DFT results

We ran r2SCAN+rVV10 on a W atom (in a molecule with no bond to the surface; bonded to 6 C) of intact adsorbed W(CO)6 on a-InGaZnO4 (6.9 OH/nm²) (surface concentration Γ = 0.86 nm⁻²) (remark: one small patch, and a learned potential made the glass; the surface is metastable, as it has a lower form) and found that its shortest bond length W-C is 2.03 Å, its longest bond length W-C is 2.07 Å and its height above the adsorbate-free surface's top heavy atom is 2.1 Å. We ran r2SCAN+rVV10 on a W atom (in C6O5W; bonded to 6 C, and to Ga of the surface) of reacted W(CO)6 (split into C6O5W (on Ga and N) and O (on Ga)) on bare GaN(10-10) (coverage 1.01 per nm²) (remark: other products may be lower) and found that its shortest bond length W-C is 1.95 Å, its longest bond length W-C is 2.24 Å, its bond length W-Ga (to the surface) is 2.90 Å and its height above the adsorbate-free surface's top heavy atom is 2.8 Å.